Computed values

* amorphous phase of In-Ga-Zn-O with 2:3:1 cation stoichiometry, O atom (bonded to 2 Ga and 1 Zn; 2.57 Å from the defect) at an O vacancy with one H 3.9 Å away (charge -1; as H on metal; the missing O was bonded to 1 In, 2 Ga and 1 Zn; the metals nearest to the vacant site are Zn at 1.5 Å, Ga at 1.8 Å, Ga at 2.1 Å, Zn at 2.6 Å and In at 3.6 Å): DFT-r2SCAN (remark: such values missed their lab check; a learned potential made the glass; metals trap two of the electrons, and in HSE06 such forms are almost never as stable as charge +1; the sign means little, as η is near 1) C_Q (e²qQ/h) of ¹⁷O 3.16 MHz, EFG tensor asymmetry 1
* amorphous indium zinc oxide with an atomic In:Zn ratio of 1:2, O atom (bonded to 2 In and 2 Zn; 2.48 Å from the defect) at an O vacancy holding one H (charge -1; as H on metal; the missing O was bonded to 1 In and 3 Zn; nearest metals Zn at 1.9 Å, Zn at 2.1 Å, In at 2.3 Å, Zn at 2.4 Å and Zn at 2.8 Å): DFT-r2SCAN (remark: such values missed their lab check; a learned potential made the glass; it may ionize in a larger cell; metals trap two of the electrons, and in HSE06 such forms are almost never as stable as charge +1; the sign means little, as η is near 1) C_Q (e²qQ/h) of ¹⁷O 1.92 MHz, EFG tensor asymmetry 0.96
* amorphous In-Ga oxide (In:Ga = 1:5), O atom (bonded to 3 Ga; 3.08 Å from the defect) at interstitial H (charge -1; as a hydroxyl; nearest metals Ga at 2.2 Å, Ga at 2.3 Å, Ga at 2.3 Å, Ga at 2.6 Å and Ga at 2.7 Å): LAK on r2SCAN geometries (remark: such values missed their lab check; a learned potential made the glass; metals trap two of the electrons, and in HSE06 such forms are almost never as stable as charge +1; includes a lasting rearrangement of the glass) C_Q (e²qQ/h) of ¹⁷O 4.02 MHz
* amorphous phase of In-Ga-Zn-O with 2:1:3 cation stoichiometry, O atom (bonded to 1 In, 1 Ga and 1 Zn at 1.83 to 2.14 Å), defect-free quenched configuration #4: LAK on r2SCAN geometries (remark: such values missed their lab check; a learned potential made the glass; the sign means little, as η is near 1) C_Q (e²qQ/h) of ¹⁷O -3.69 MHz
* amorphous indium zinc oxide with an atomic In:Zn ratio of 2:1, O atom (bonded to 4 In; 3.25 Å from the defect) at interstitial H (charge +1; as a hydroxyl; nearest metals Zn at 2.4 Å, In at 2.6 Å, Zn at 2.8 Å, In at 2.9 Å and In at 2.9 Å): LAK on r2SCAN geometries (remark: such values missed their lab check; a learned potential made the glass) C_Q (e²qQ/h) of ¹⁷O -1.75 MHz
* amorphous indium gallium oxide with an atomic In:Ga ratio of 1:2, O atom (of a hydroxyl; neighbours Ga at 1.87 Å (which has 4 O), Ga at 2.00 Å (5 O); H at 0.982 Å; 0.98 Å from the defect) at interstitial H (charge -1; as a hydroxyl; nearest metals Ga at 2.3 Å, Ga at 2.4 Å, Ga at 2.6 Å, Ga at 3.0 Å and In at 3.3 Å): DFT-r2SCAN (remark: such values missed their lab check; a learned potential made the glass; metals trap two of the electrons, and in HSE06 such forms are almost never as stable as charge +1) C_Q (e²qQ/h) of ¹⁷O 6.59 MHz, EFG tensor asymmetry 0.67
* amorphous In-Ga-Zn oxide (In:Ga:Zn = 1:1:2), O atom (bonded to 2 Ga and 1 Zn; 3.11 Å from the defect) at an O vacancy with one H 3.7 Å away (charge -1; as H on metal; the missing O was bonded to 2 Ga and 1 Zn; the metals nearest to the vacant site are Zn at 1.4 Å, In at 1.9 Å, Zn at 2.3 Å, Ga at 3.0 Å and Zn at 3.3 Å): DFT-r2SCAN (remark: such values missed their lab check; a learned potential made the glass; metals trap two of the electrons, and in HSE06 such forms are almost never as stable as charge +1) C_Q (e²qQ/h) of ¹⁷O 5.67 MHz, EFG tensor asymmetry 0.16
* am-Ga₂O₃, O atom (bonded to 3 Ga at 1.82 to 2.19 Å), defect-free quenched configuration #6: r2SCAN with semicore states (remark: such values missed their lab check; a learned potential made the glass; the sign means little, as η is near 1) C_Q (e²qQ/h) of ¹⁷O 4.74 MHz
* amorphous phase of In-Ga-Zn-O with 3:2:1 cation stoichiometry, O atom (bonded to 1 In and 2 Ga at 1.83 to 2.13 Å), defect-free quenched configuration #3: LAK on r2SCAN geometries (remark: such values missed their lab check; a learned potential made the glass) C_Q (e²qQ/h) of ¹⁷O 5.74 MHz
* amorphous indium zinc oxide with an atomic In:Zn ratio of 1:3, O atom (bonded to 5 Zn; 2.73 Å from the defect) at an O vacancy with one H 2.5 Å away (charge -1; as H on metal; the missing O was bonded to 1 In and 3 Zn; the metals nearest to the vacant site are Zn at 1.5 Å, Zn at 1.7 Å, In at 2.1 Å, Zn at 2.1 Å and Zn at 3.1 Å): LAK on r2SCAN geometries (remark: such values missed their lab check; a learned potential made the glass; it may ionize in a larger cell; metals trap two of the electrons, and in HSE06 such forms are almost never as stable as charge +1) C_Q (e²qQ/h) of ¹⁷O 1.67 MHz
* amorphous gallium zinc oxide with an atomic Ga:Zn ratio of 1:5, O atom (bonded to 1 Ga and 3 Zn; 3.29 Å from the defect) at an O vacancy (charge +2; the missing O was bonded to 1 Ga and 2 Zn; nearest metals Zn at 2.0 Å, Zn at 2.7 Å, Ga at 2.7 Å, Zn at 2.8 Å and Zn at 3.0 Å): LAK on r2SCAN geometries (remark: such values missed their lab check; a learned potential made the glass; includes a lasting rearrangement of the glass; the sign means little, as η is near 1) C_Q (e²qQ/h) of ¹⁷O -2.10 MHz
* amorphous indium zinc oxide with an atomic In:Zn ratio of 1:5, O atom (bonded to 4 Zn; 2.64 Å from the defect) at an O vacancy with one H 3.5 Å away (charge -1; as H on metal; the missing O was bonded to 1 In and 3 Zn; the metals nearest to the vacant site are In at 1.6 Å, Zn at 1.9 Å, Zn at 2.6 Å, Zn at 2.6 Å and Zn at 3.0 Å): LAK on r2SCAN geometries (remark: such values missed their lab check; a learned potential made the glass; metals trap two of the electrons, and in HSE06 such forms are almost never as stable as charge +1; includes a lasting rearrangement of the glass) C_Q (e²qQ/h) of ¹⁷O 2.06 MHz
* amorphous phase of In-Ga-Zn-O with 3:1:1 cation stoichiometry, O atom (bonded to 2 In and 1 Ga; 2.67 Å from the defect) at an O vacancy with one H 2.9 Å away (charge -1; as H on metal; the missing O was bonded to 2 In, 1 Ga and 1 Zn; the metals nearest to the vacant site are Ga at 1.4 Å, In at 2.0 Å, In at 2.2 Å, Zn at 2.4 Å and Ga at 3.2 Å): LAK on r2SCAN geometries (remark: such values missed their lab check; a learned potential made the glass; the structure isn't a minimum in HSE06; it may ionize in a larger cell; metals trap two of the electrons, and in HSE06 such forms are almost never as stable as charge +1) C_Q (e²qQ/h) of ¹⁷O 2.40 MHz
* amorphous indium gallium oxide with an atomic In:Ga ratio of 3:1, O atom (bonded to 2 In and 1 Ga; 3.92 Å from the defect) at interstitial H (charge -1; as a hydroxyl; nearest metals In at 2.5 Å, In at 2.5 Å, In at 2.8 Å, In at 3.0 Å and In at 3.3 Å): DFT-r2SCAN (remark: such values missed their lab check; a learned potential made the glass; it may ionize in a larger cell; metals trap two of the electrons, and in HSE06 such forms are almost never as stable as charge +1; includes a lasting rearrangement of the glass) C_Q (e²qQ/h) of ¹⁷O 4.53 MHz, EFG tensor asymmetry 0.81
* amorphous phase of In-Ga-Zn-O with 1:3:6 cation stoichiometry, O atom (bonded to 1 In, 1 Ga and 1 Zn; 2.73 Å from the defect) at an O vacancy holding one H (charge -1; as H on metal; the missing O was bonded to 1 In, 1 Ga and 2 Zn; nearest metals Zn at 1.6 Å, Zn at 1.8 Å, Ga at 2.2 Å, In at 2.3 Å and Zn at 2.6 Å): DFT-r2SCAN (remark: such values missed their lab check; a learned potential made the glass; it may ionize in a larger cell; metals trap two of the electrons, and in HSE06 such forms are almost never as stable as charge +1) C_Q (e²qQ/h) of ¹⁷O 5.65 MHz, EFG tensor asymmetry 0.16
* amorphous In-Ga-Zn oxide (In:Ga:Zn = 1:2:1), O atom (bonded to 2 Ga and 1 Zn; 3.09 Å from the defect) at interstitial H (charge -1; as a hydroxyl; nearest metals Ga at 2.5 Å, Ga at 2.5 Å, Ga at 2.8 Å, In at 2.8 Å and In at 3.0 Å): LAK on r2SCAN geometries (remark: such values missed their lab check; a learned potential made the glass; it may ionize in a larger cell; metals trap two of the electrons, and in HSE06 such forms are almost never as stable as charge +1; includes a lasting rearrangement of the glass; the sign means little, as η is near 1) C_Q (e²qQ/h) of ¹⁷O -4.28 MHz
* amorphous In-Ga oxide (In:Ga = 1:1), O atom (bonded to 3 In and 1 Ga; 3.65 Å from the defect) at an O vacancy (charge 0; the missing O was bonded to 2 In and 2 Ga; nearest metals Ga at 1.3 Å, In at 1.9 Å, In at 2.2 Å, Ga at 2.6 Å and Ga at 3.6 Å): HSE06 on r2SCAN geometries (remark: such values missed their lab check; a learned potential made the glass) C_Q (e²qQ/h) of ¹⁷O -3.41 MHz
* amorphous gallium zinc oxide with an atomic Ga:Zn ratio of 2:1, O atom (bonded to 3 Ga at 1.87 to 1.92 Å) (the higher in coupling of 2 such), defect-free quenched configuration #7: LAK on r2SCAN geometries (remark: such values missed their lab check; a learned potential made the glass) C_Q (e²qQ/h) of ¹⁷O 5.51 MHz
* amorphous In-Zn oxide (In:Zn = 1:1), O atom (neighbours Zn at 2.02 Å (which has 5 O), Zn at 2.05 Å (5 O), In at 2.23 Å (5 O), In at 2.31 Å (6 O); 2.51 Å from the defect) at an O vacancy with one H 2.0 Å away (charge -1; as H on metal; the missing O was bonded to 3 In and 1 Zn; the metals nearest to the vacant site are Zn at 1.5 Å, In at 2.0 Å, In at 2.3 Å, In at 2.8 Å and In at 3.0 Å): DFT-r2SCAN (remark: such values missed their lab check; a learned potential made the glass; it may ionize in a larger cell; metals trap two of the electrons, and in HSE06 such forms are almost never as stable as charge +1) C_Q (e²qQ/h) of ¹⁷O 3.56 MHz, EFG tensor asymmetry 0.46
* amorphous gallium zinc oxide with an atomic Ga:Zn ratio of 1:1, O atom (neighbours Ga at 1.88 Å (which has 4 O), Ga at 1.91 Å (4 O), Zn at 1.91 Å (3 O); 2.35 Å from the defect) at an O vacancy (charge +2; the missing O was bonded to 1 Ga and 3 Zn; nearest metals Ga at 2.1 Å, Zn at 2.2 Å, Zn at 2.3 Å, Zn at 2.4 Å and Zn at 3.7 Å): DFT-r2SCAN (remark: such values missed their lab check; a learned potential made the glass) C_Q (e²qQ/h) of ¹⁷O 6.38 MHz, EFG tensor asymmetry 0.70
* amorphous phase of In-Ga-Zn-O with 10:1:1 cation stoichiometry, O atom (bonded to 2 In and 1 Ga; 3.17 Å from the defect) at interstitial H (charge -1; as a hydroxyl; nearest metals In at 2.4 Å, In at 2.7 Å, In at 2.8 Å, Ga at 2.9 Å and In at 3.4 Å): HSE06 on r2SCAN geometries (remark: such values missed their lab check; a learned potential made the glass; the structure isn't a minimum in HSE06; it may ionize in a larger cell; metals trap two of the electrons, and in HSE06 such forms are almost never as stable as charge +1; includes a lasting rearrangement of the glass) C_Q (e²qQ/h) of ¹⁷O 5.53 MHz
* amorphous phase of In-Ga-Zn-O with 1:4:1 cation stoichiometry, O atom (bonded to 2 Ga and 2 Zn; 2.56 Å from the defect) at interstitial H (charge -1; as a hydroxyl; nearest metals Ga at 2.3 Å, Ga at 2.4 Å, Ga at 2.6 Å, Ga at 2.7 Å and Ga at 2.8 Å): LAK on r2SCAN geometries (remark: such values missed their lab check; a learned potential made the glass; metals trap two of the electrons, and in HSE06 such forms are almost never as stable as charge +1; includes a lasting rearrangement of the glass) C_Q (e²qQ/h) of ¹⁷O -4.88 MHz
* am-InGaZnO₄, O atom (bonded to 3 In and 1 Ga; 3.40 Å from the defect) at an O vacancy with one H 3.5 Å away (charge -1; as H on metal; the missing O was bonded to 3 In and 1 Ga; the metals nearest to the vacant site are In at 1.6 Å, In at 1.8 Å, In at 2.2 Å, Zn at 3.5 Å and Ga at 3.6 Å): DFT-r2SCAN (remark: such values missed their lab check; a learned potential made the glass; metals trap two of the electrons, and in HSE06 such forms are almost never as stable as charge +1) C_Q (e²qQ/h) of ¹⁷O 1.58 MHz, EFG tensor asymmetry 0.81
* amorphous indium zinc oxide with an atomic In:Zn ratio of 5:1, O atom (bonded to 3 In at 2.02 to 2.12 Å), defect-free quenched configuration #7: r2SCAN with semicore states (remark: such values missed their lab check; a learned potential made the glass) C_Q (e²qQ/h) of ¹⁷O 4.63 MHz
* amorphous indium gallium oxide with an atomic In:Ga ratio of 2:1, O atom (bonded to 4 In; 2.60 Å from the defect) at an O vacancy holding two H (charge +2; as one H on metal and a hydroxyl; the missing O was bonded to 4 In; nearest metals In at 2.1 Å, In at 2.2 Å, In at 2.5 Å, In at 2.6 Å and Ga at 3.6 Å): HSE06 on r2SCAN geometries (remark: such values missed their lab check; a learned potential made the glass) C_Q (e²qQ/h) of ¹⁷O 4.06 MHz
* amorphous phase of In-Ga-Zn-O with 5:1:3 cation stoichiometry, O atom (bonded to 2 In and 2 Zn; 3.22 Å from the defect) at an O vacancy with one H 3.8 Å away (charge -1; as H on metal; the missing O was bonded to 1 Ga and 2 Zn; the metals nearest to the vacant site are In at 1.6 Å, In at 1.8 Å, Zn at 1.9 Å, Zn at 3.5 Å and In at 3.6 Å): HSE06 on r2SCAN geometries (remark: such values missed their lab check; a learned potential made the glass; it may ionize in a larger cell; metals trap two of the electrons, and in HSE06 such forms are almost never as stable as charge +1) C_Q (e²qQ/h) of ¹⁷O 3.31 MHz
* am-In₂O₃, O atom (of a hydroxyl; neighbours In at 2.16 Å (which has 6 O), In at 2.28 Å (5 O), In at 2.40 Å (6 O); H at 1.028 Å; 1.03 Å from the defect) at interstitial H (charge -1; as a hydroxyl; nearest metals In at 2.3 Å, In at 2.7 Å, In at 2.7 Å, In at 2.8 Å and In at 3.1 Å): DFT-r2SCAN (remark: such values missed their lab check; a learned potential made the glass; it may ionize in a larger cell; metals trap two of the electrons, and in HSE06 such forms are almost never as stable as charge +1; includes a lasting rearrangement of the glass; the sign means little, as η is near 1) C_Q (e²qQ/h) of ¹⁷O 2.62 MHz, EFG tensor asymmetry 0.90
* amorphous phase of In-Ga-Zn-O with 5:1:6 cation stoichiometry, O atom (bonded to 2 In and 2 Zn; 3.03 Å from the defect) at an O vacancy (charge 0; the missing O was bonded to 4 Zn; nearest metals Zn at 1.5 Å, Zn at 1.6 Å, Zn at 1.7 Å, Zn at 2.9 Å and Zn at 3.2 Å): DFT-r2SCAN (remark: such values missed their lab check; a learned potential made the glass) C_Q (e²qQ/h) of ¹⁷O 3.84 MHz, EFG tensor asymmetry 0.69
* amorphous phase of In-Ga-Zn-O with 1:3:2 cation stoichiometry, O atom (bonded to 1 In, 1 Ga and 1 Zn; to 1 In, 2 Ga and 1 Zn without the defect; 1.39 Å from the defect) at an O vacancy (charge +2; the missing O was bonded to 1 In, 2 Ga and 1 Zn; nearest metals In at 2.0 Å, Ga at 2.3 Å, Zn at 2.4 Å, Ga at 2.4 Å and In at 2.7 Å): HSE06 on r2SCAN geometries (remark: such values missed their lab check; a learned potential made the glass; includes a lasting rearrangement of the glass) C_Q (e²qQ/h) of ¹⁷O 4.85 MHz
* amorphous gallium zinc oxide with an atomic Ga:Zn ratio of 1:2, O atom (bonded to 1 Ga and 3 Zn; to 1 Ga and 2 Zn without the defect; 2.61 Å from the defect) at an O vacancy holding one H (charge -1; as H on metal; the missing O was bonded to 4 Zn; nearest metals Zn at 1.7 Å, Zn at 2.0 Å, Zn at 2.3 Å, Zn at 2.7 Å and Zn at 3.3 Å): DFT-r2SCAN (remark: such values missed their lab check; a learned potential made the glass; it may ionize in a larger cell; metals trap two of the electrons, and in HSE06 such forms are almost never as stable as charge +1; includes a lasting rearrangement of the glass; the sign means little, as η is near 1) C_Q (e²qQ/h) of ¹⁷O 2.59 MHz, EFG tensor asymmetry 0.90
* amorphous gallium zinc oxide with an atomic Ga:Zn ratio of 5:1, O atom (bonded to 3 Ga at 1.86 to 1.89 Å), defect-free quenched configuration #8: LAK on r2SCAN geometries (remark: such values missed their lab check; a learned potential made the glass) C_Q (e²qQ/h) of ¹⁷O 5.22 MHz